dehydrated amorphous SiO2 with strained, exposed Si sites and 1.4 free OH/nm², O atom (bonded to H and S; donating an H bond to O) of intact adsorbed MeSO3H, at a coverage of 0.69/nm² by r2SCAN+rVV10 (remark: one small patch, and a learned potential made the glass; the surface is metastable, as it has a lower form; at best metastable, as a reacted form is lower) -> bond length O-H 1.00 Å, bond length O-S 1.55 Å, hydrogen-bond length from H to its acceptor (donated to O) 1.70 Å, height above the adsorbate-free surface's top heavy atom 0.5 Å
amorphous InGaZnO4 with 6.9 OH groups/nm², surface O atom (bonded to H and Ga, and to In of the adsorbate; 0.8 Å above the adsorbate-free surface's top heavy atom) beside intact adsorbed InCp, at a coverage of 0.86/nm² by r2SCAN+rVV10 (remark: one small patch, and a learned potential made the glass; the surface is metastable, as it has a lower form; partly dissociated, with a bond stretched by over 18%) -> bond length O-H 0.96 Å, bond length O-Ga 1.91 Å, bond length O-In (to the adsorbate) 2.23 Å